Task: estimate the transition-state theory on optB88-vdW//r2SCAN+rVV10 result for the reaction [C5H9O2]* + Mo(CO)6 → [C5H9O2]Mo(CO)5* + CO at a full inhibitor layer of pivalic acid (bound by tBuCOOH + NH2* → C5H9O2* + NH3; 3.4 per nm²), less one molecule per cell, on a-Si3N4 slab terminated by NH2 (4.3 nm⁻²) and NH (4.3 nm⁻²) (1.16 nm² slab cell, gas phase at 10 Pa) (remark: not checked against measurements; its edge-sharing tetrahedra may be unusually reactive; one patch of a glass that a learned potential made; the slab has a lower form; with estimated vibrations).
Answer: Arrhenius activation energy of the surface reaction starting from the adsorbed state at 250 °C 1.39 eV, lg(k/s⁻¹) for the reaction starting from the adsorbed state, 250 °C -0.8, decadic logarithm of the reverse reaction rate constant, k in s⁻¹, at 250 °C 8.7 and lg of the reactive collision probability at the surface at 250 °C -10.5

Task: estimate the transition-state theory on r2SCAN+rVV10 result for the reaction MoCp2H2 → MoH(C5H5)2* + H* (MoCp2H2 = bis(cyclopentadienyl)dihydridomolybdenum) on clean C54-TiSi2(001) surface (1.57 nm² slab cell, gas phase at 10 Pa) (remark: this method missed its lab check on sticking probabilities; a higher saddle may lie on the way; the adsorbed molecule has a nearly broken bond; the slab has a lower form).
Answer: Arrhenius activation energy of the surface reaction starting from the adsorbed state at 250 °C 0.32 eV, log10(ν / s⁻¹) of the reaction out of the adsorbed state at 250 °C 13.6 and lg(k/s⁻¹) for the reaction starting from the adsorbed state, 250 °C 10.5

Task: estimate the transition-state theory on r2SCAN+rVV10 result for the reaction Ru(acac)2(CO)2 → Ru(acac)2(CO)* + CO (Ru(acac)2(CO)2 = bis(acetylacetonato)dicarbonylruthenium) at a full inhibitor layer of acetic acid (bound by AcOH + OH* → C2H3O2* + H2O; 3.4 per nm²) on amorphous SiO2 with 4.1 OH per nm² (1.45 nm² cell, gas at 10 Pa) (remark: not checked against measurements; an unconfirmed saddle; crowded by its periodic images; one patch of a glass that a learned potential made; the slab has a lower form; with estimated vibrations).
Answer: Arrhenius activation energy of the surface reaction starting from the adsorbed state at 250 °C 2.21 eV, log10(ν / s⁻¹) of the reaction out of the adsorbed state at 250 °C 11.0 and lg(k/s⁻¹) for the reaction starting from the adsorbed state, 250 °C -10.2

Task: estimate the transition-state theory on HSE06-D3(BJ)//r2SCAN+rVV10 result for the reaction [C2H5O]* + Ru(EtCp)2 → EtCp* + [C2H5O]Ru(EtCp) (Ru(EtCp)2 = bis(ethylcyclopentadienyl)ruthenium) at a full inhibitor layer of ethanol (bound by EtOH + OH* → C2H5O* + H2O; 5.9 per nm²) on amorphous HfO2 with 6.7 OH per nm² (1.19 nm² cell, gas at 10 Pa) (remark: not checked against measurements; an inhibitor lifts off the surface, over an unknown barrier; from a constrained structure, not a true saddle; one patch of a glass that a learned potential made; with estimated vibrations).
Answer: Arrhenius activation energy of the surface reaction starting from the adsorbed state at 250 °C 5.16 eV, lg(k/s⁻¹) for the reaction starting from the adsorbed state, 250 °C -37.3 and lg of the reactive collision probability at the surface at 250 °C -48.3

Q: What does transition-state theory on r2SCAN+rVV10 give for the reaction AlMe2(OiPr) → C5H12AlO* + H* (by C-H scission; AlMe2(OiPr) = isopropoxodimethylaluminium) on bare copper(111) (0.88 nm² slab cell, gas phase at 10 Pa) (remark: this method missed its lab check on sticking probabilities)?
A: The Arrhenius activation energy of the surface reaction starting from the adsorbed state at 250 °C is 0.67 eV, the log10(ν / s⁻¹) of the reaction out of the adsorbed state at 250 °C is 12.8, the lg(k/s⁻¹) for the reaction starting from the adsorbed state, 250 °C is 6.4, the decadic logarithm of the reverse reaction rate constant, k in s⁻¹, at 250 °C is 10.4 and the lg of the reactive collision probability at the surface at 250 °C is 0.0.

Task: estimate the transition-state theory on rev-vdW-DF2//r2SCAN+rVV10 result for the reaction Mo(C6H6)2 → C12H11Mo* + H* (by C-H scission) at a full inhibitor layer of butanethiol (bound by BuSH → C4H9S* + ½ H2; 5.9 per nm²) on bare molybdenum(110) (1.54 nm² slab cell, gas phase at 10 Pa) (remark: not checked against measurements; from a constrained structure, not a true saddle; the inhibitors move aside, over an unknown barrier; with estimated vibrations).
Answer: Arrhenius activation energy of the surface reaction starting from the adsorbed state at 250 °C 6.63 eV and lg(k/s⁻¹) for the reaction starting from the adsorbed state, 250 °C -52.1

Task: estimate the transition-state theory on optB88-vdW//r2SCAN+rVV10 result for the reaction Ru(tmm)(CO)3 → Ru(tmm)(CO)2* + CO* (Ru(tmm)(CO)3 = tricarbonyl(trimethylenemethane)ruthenium) at a full inhibitor layer of butylphosphonic acid (bound by BuPO3H2 → PC4H10O3* + ½ H2; 5.7 per nm²) on bare ruthenium(0001) (1.57 nm² slab cell, gas phase at 10 Pa) (remark: not checked against measurements; a structure isn't fully relaxed; a surface atom is drawn up, over an unknown barrier; from a constrained structure, not a true saddle; other bonds change too; the reference layer relaxed to a lower form; with estimated vibrations).
Answer: Arrhenius activation energy of the surface reaction starting from the adsorbed state at 250 °C 5.51 eV, lg(k/s⁻¹) for the reaction starting from the adsorbed state, 250 °C -40.6 and lg of the reactive collision probability at the surface at 250 °C -53.1

Q: What does transition-state theory on ωB97M-V//r2SCAN+rVV10 give for the reaction O-H* + Mo(NtBu)2(NMe2)2 → O-Mo(NtBu)2(NMe2)* + HNMe2 (Mo(NtBu)2(NMe2)2 = bis(tert-butylimido)bis(dimethylamido)molybdenum) on monoclinic ZrO2(-111), hydroxylated (4.5 bridging OH per nm²) (1.33 nm² slab cell, gas phase at 10 Pa) (remark: r2SCAN+rVV10 missed its lab check on sticking probabilities; a lower path may exist; includes a rearrangement of the surface)?
A: The Arrhenius activation energy of the surface reaction starting from the adsorbed state at 250 °C is 0.85 eV and the lg(k/s⁻¹) for the reaction starting from the adsorbed state, 250 °C is 5.0.

Q: What does transition-state theory on r2SCAN+rVV10 give for the reaction O-H* + Hf(NO3)4 → O-Hf(NO3)3* + HNO3 on amorphous TiO2 with 4.1 OH per nm² (1.46 nm² cell, gas at 10 Pa) (remark: this method missed its lab check on sticking probabilities; one patch of a glass that a learned potential made)?
A: The Arrhenius activation energy of the surface reaction starting from the adsorbed state at 250 °C is 0.79 eV, the log10(ν / s⁻¹) of the reaction out of the adsorbed state at 250 °C is 13.5, the lg(k/s⁻¹) for the reaction starting from the adsorbed state, 250 °C is 5.9, the decadic logarithm of the reverse reaction rate constant, k in s⁻¹, at 250 °C is 11.6 and the lg of the reactive collision probability at the surface at 250 °C is -0.3.

Q: What does transition-state theory on r2SCAN+rVV10 give for the reaction [C7H7N]H* + HfCl4 → [C7H7N]HfCl3* + HCl at a full inhibitor layer of p-toluidine (bound by toluidine → C7H8N* + ½ H2; 2.0 per nm²) on bare tungsten(110) (1.48 nm² slab cell, gas phase at 10 Pa) (remark: not checked against measurements; with estimated vibrations)?
A: The Arrhenius activation energy of the surface reaction starting from the adsorbed state at 250 °C is 1.86 eV, the log10(ν / s⁻¹) of the reaction out of the adsorbed state at 250 °C is 13.1, the lg(k/s⁻¹) for the reaction starting from the adsorbed state, 250 °C is -4.8, the decadic logarithm of the reverse reaction rate constant, k in s⁻¹, at 250 °C is 11.9 and the lg of the reactive collision probability at the surface at 250 °C is -10.3.

Task: estimate the transition-state theory on rev-vdW-DF2//r2SCAN+rVV10 result for the reaction [C4H9S]* + ZrCl4 → Cl* + [C4H9S]ZrCl3* at a full inhibitor layer of butanethiol (bound by BuSH → C4H9S* + ½ H2; 5.6 per nm²), less one molecule per cell, on clean (100)-oriented TiN surface (1.78 nm² slab cell, gas phase at 10 Pa) (remark: not checked against measurements; from a constrained structure, not a true saddle; its electronic state is in doubt; the reference layer relaxed to a lower form; with estimated vibrations).
Answer: Arrhenius activation energy of the surface reaction starting from the adsorbed state at 250 °C 1.21 eV and lg(k/s⁻¹) for the reaction starting from the adsorbed state, 250 °C -0.5

Task: estimate the transition-state theory on HSE06-D3(BJ)//r2SCAN+rVV10 result for the reaction [C3H7O]* + MoO2Cl2 → Cl* + [C3H7O]MoO2Cl at a full inhibitor layer of isopropanol (bound by iPrOH + OH* → C3H7O* + H2O; 3.6 per nm²), less one molecule per cell, on a-Al2O3 (7.2 OH/nm²) (1.11 nm² slab cell, gas phase at 10 Pa) (remark: not checked against measurements; an unconfirmed saddle; one patch of a glass that a learned potential made; the slab has a lower form; with estimated vibrations).
Answer: Arrhenius activation energy of the surface reaction starting from the adsorbed state at 400 °C 0.96 eV, lg(k/s⁻¹) for the reaction starting from the adsorbed state, 400 °C 6.0, decadic logarithm of the reverse reaction rate constant, k in s⁻¹, at 400 °C 9.0 and lg of the reactive collision probability at the surface at 400 °C -2.1